{"formula": "ordered In0.5Ga0.5N", "sg": "No. 8", "xc": "r2SCAN+D3(BJ)", "hole conductivity effective mass (directional harmonic mean) [m₀]": 0.259}
{"formula": "La4Y2O9", "sg": "No. 12", "case": "under 15 GPa", "xc": "GGA-PBEsol", "remark": "doubtful", "hole conductivity effective mass (directional harmonic mean) [m₀]": 1.502}
{"formula": "ordered ScIn0.5Ga0.5O3", "sg": "No. 148", "case": "R-3-ordered, unlike-pair fraction 100%", "xc": "GGA-PBEsol", "remark": "doubtful", "hole conductivity effective mass (directional harmonic mean) [m₀]": 1.753}
{"formula": "BaPbZr2O6", "sg": "No. 38", "case": "under 12 GPa", "xc": "GGA-PBEsol", "remark": "doubtful", "hole conductivity effective mass (directional harmonic mean) [m₀]": 1.555}
{"formula": "ordered Sn0.5Ge0.5Se0.5Te0.5", "sg": "No. 160", "xc": "LDA", "remark": "doubtful", "hole conductivity effective mass (directional harmonic mean) [m₀]": 0.210}
{"formula": "Cd3Zn2S3Se2", "sg": "Cm", "case": "+1.5% uniaxial strain along [001]", "xc": "optB88-vdW", "hole conductivity effective mass (directional harmonic mean) [m₀]": 0.249}
{"formula": "Ag3PS3", "sg": "No. 161", "case": "in the Ag3AsS3 lattice", "xc": "MS2", "hole conductivity effective mass (directional harmonic mean) [m₀]": 0.641}
{"formula": "Pb2P2O7 (lead pyrophosphate)", "sg": "No. 14", "case": "biaxially strained by +1.5% in the (001) plane", "xc": "GGA-PBEsol", "remark": "doubtful", "hole conductivity effective mass (directional harmonic mean) [m₀]": 1.091}
{"formula": "ordered In0.75Ga0.25Se0.75S0.25", "case": "ultrathin sheet, in-plane ε_xx = ε_yy = +1.5%", "xc": "r²SCAN", "remark": "doubtful", "hole conductivity effective mass (directional harmonic mean) [m₀]": 3.520}
{"formula": "CaVAsO6", "sg": "Cm", "case": "-1% biaxial strain in the (001) plane", "xc": "LDA", "remark": "doubtful", "hole conductivity effective mass (directional harmonic mean) [m₀]": 5.756}
{"formula": "Sc3AlO6", "sg": "R3", "xc": "GGA-PBE", "remark": "doubtful", "hole conductivity effective mass (directional harmonic mean) [m₀]": 1.348}
{"formula": "GeZr2O6", "sg": "No. 5", "xc": "LDA", "remark": "doubtful", "hole conductivity effective mass (directional harmonic mean) [m₀]": 3.469}